Computed values

* gaseous InFI2⁻, doublet, anion of: fluorodiiodoindium: ωB97X-D3(BJ) In-F distance 2.015 Å, In-I distance (center to ligand) 2.754 Å, F-In-I angle 106 degrees, I-In-I angle 110 degrees
* the aqueous reaction H2O + H16Si10 (SMILES [SiH2]1[SiH]2[SiH2][SiH]3[SiH2][SiH]1[SiH2][SiH]([SiH2]2)[SiH2]3) → H18OSi10 (SMILES O[SiH2][SiH]1[SiH2][SiH]2[SiH2][SiH2][SiH2][SiH]([SiH2]1)[SiH2]2), undissociated molecules at 1 mol/L in pure water, no explicit solvent: ωB97M-V/C-PCM//B3LYP-D4 (remark: checked against only a few measurements) Gibbs energy of reaction at 25 °C -32.1 kJ/mol
* amorphous SiO$_{2}$ with a methylated surface, used as a model of SiOCH, having 2.8 Si-CH$_{3}$ and 1.4 OH per square nanometer, reaction O-H* + TiCl4 → O-TiCl3* + HCl, 1.45 nm² surface unit cell: r²SCAN+rVV10 (remark: one patch of a glass that a learned potential made; the slab may have a lower form) length of the new Ti-O bond in the product 1.76 Å
* fluorine substituting for oxygen in amorphous indium gallium zinc oxide (In:Ga:Zn = 1:2:1), O site with Zn–O = 1.99 Å, In–O = 2.16, 2.23 Å and Ga–O = 2.18 Å before defect formation: HISS (remark: a learned potential made the glass; not checked against measurements; one site in one model; includes a lasting rearrangement of the glass) transition level below conduction band (+1/-1) -0.21 eV
* hydroxylated monoclinic HfO2(-111), with 2.3 terminal OH and 2.3 bridging OH per nm², O atom (in C8H13HfO; bonded to C and Hf, and to Hf of the surface) of the adsorbed product of the step O-H* + Hf(MeCp)2Me(OMe) → O-Hf(MeCp)Me(OMe)* + MeCpH, coverage 0.76 per nm²: PBEsol ΔSCF on r²SCAN+rVV10 geometries (remark: not checked against measurements; the product may have lower forms) core-level O 1s binding-energy shift (relative to O bonded to C and Hf in gaseous Hf(MeCp)2Me(OMe)) 0.42 eV
* added fluorine atom in amorphous MoN, average over simulation cells: DFT (r2SCAN) (remark: not checked against measurements; a most stable site has a host atom moved to another place, and a lower one may have been missed; a learned potential made the glass) zero-point correction to the solution energy at the most stable site (from F2 gas) 0.03 eV, zero-point correction to the activation energy of diffusion 0.00 eV
* Zr(NMe2)4 adsorbed on a free monolayer of MoS2, with one top S in 16 missing, coverage 0.72 per nm², intact: r²SCAN+rVV10 (remark: not checked against measurements; the gap nearly closes, so it's sensitive to the cell and method; a bond of the surface opens) adsorption energy (negative if bound) -0.91 eV
* O/TiN(100) at a coverage of 5.6 atoms/nm² on the initially bare surface, recoil ejection of O from the surface, outermost O atom with 2 O-Ti bonds to the surface, recoil along the outward surface normal, 0.71 nm² cell, 0 K: r²SCAN molecular dynamics (remark: not checked against measurements) outward kinetic energy left to the O once it has escaped (estimated after a recoil of 9.942 eV) 0.38 eV, outward kinetic energy left to the O once it has escaped (estimated after a recoil of 12.37 eV) 3.05 eV
* substitutional Cl at the Mo site 4.6 Å below the Mo/Si-terminated (110) surface of tetragonal MoSi$_{2}$, optimized geometry has Cl off its nominal site: rev-vdW-DF2 height of Cl above the clean surface's top atoms -4.03 Å, displacement of Cl from the lattice site 0.92 Å, distance from Cl to the nearest Si 2.33 Å, distance from Cl to the nearest Mo 2.54 Å, Bader charge of Cl -0.88 e, largest displacement of a host atom 0.49 Å
* Ru(0001) (clean surface), reaction HfCpCl3 → Hf(C5H5)Cl2* + Cl* (HfCpCl3 = trichloro(cyclopentadienyl)hafnium), 1.01 nm² supercell, gas pressure 10 Pa: transition-state theory on optB88-vdW//r²SCAN+rVV10 (remark: r2SCAN+rVV10 missed its lab check on sticking probabilities; the adsorbed molecule has a nearly broken bond; the product can fall back, so it assumes a further step that takes 1 s) log10 of the net rate per site in s⁻¹, ignoring competing reactions (150 °C) -3.8, log10 of the net rate per site in s⁻¹, ignoring competing reactions (250 °C) -3.0, log10 of the net rate per site in s⁻¹, ignoring competing reactions (350 °C) -2.4, log10 of the net rate per site in s⁻¹, ignoring competing reactions (450 °C) -2.1
* ZrCp(NMe2)3 adsorbed on bare Ni(111), intact molecule, surface coverage 1.20 nm^-2: r²SCAN+rVV10 (remark: this method missed its lab check) adsorption energy (negative if bound) -2.50 eV
* isolated B⁰–Xe⁰ atom pair, energy: CM frame, scattering: classical, potential: repulsive part, state: lowest found: scalar-relativistic PBE0 (remark: not checked against measurements) momentum-transfer cross section (at 100 eV) 3.10 Å², momentum-transfer cross section (at 300 eV) 1.64 Å², momentum-transfer cross section (at 1000 eV) 0.736 Å², momentum-transfer cross section (at 3000 eV) 0.306 Å²
* Ni/Si-terminated NiSi(111) with one Ni atom 0.5 Å below the surface replaced by Ti, axis convention b < a < c, Ti relaxes away from the substitutional site: r²SCAN+rVV10 on rescaled rev-vdW-DF2 geometries (remark: the same calculation in rev-vdW-DF2 missed its lab check on pure metals; a host atom moved far off its site; metastable, as a structure with a displaced host atom lies lower) substitution energy (Ti taken from solid Ti, Ni returned to ferromagnetic solid Ni) 0.11 eV, segregation energy (from the like site 4.0 Å deep, negative if this site is favored) -1.17 eV
* rs-MgO (16-f.u. supercell, 4 Mg replaced with Be), one quasi-random cell, (001) film clamped to the lattice of NbN, space group P1, pseudocubic axes a ≤ b: DFT-PBEsol (remark: not checked against measurements; the rock-salt cell is far from its ideal form) lattice constant a 4.369 Å, lattice constant b 4.375 Å, lattice constant c 3.946 Å, volume per formula unit 18.85 Å³, largest deviation of a cell angle from 90° 1.4 degrees
* boron-doped wurtzite AlN (2.08% of cation sites), cell relaxed to zero stress, single Al$_{47}$BN$_{48}$ SQS, all units switched together via the layered hexagonal phase: DFT-PBEsol spontaneous polarization (half the charge switched along c) 134.8 μC/cm²
* amorphous hydrogenated silicon carbide (a-SiC:H) containing 42 at.% hydrogen (Si$_{40}$C$_{44}$H$_{60}$ model), reaction Si-Si + H2O → Si-OH + H-Si of one molecule with one Si-Si bond, at one 2.49 Å bond picked for a low product, with the attacked Si bonded to 1 H, 2 C and 1 Si, and the leaving Si to 3 C and 1 Si at angles of 98°, 107° and 135° to the bond: transition-state theory on r²SCAN+rVV10 (remark: not checked against measurements; the glass is a bond-switching model; may be several orders of magnitude too high; no tunnelling or back reaction) log10 of the rate constant in s⁻¹ (once the molecule is beside the bond, 25 °C) -20.4, log10 of the rate per bond in s⁻¹ (in equilibrium with the gas at 1 bar, 25 °C) -23.8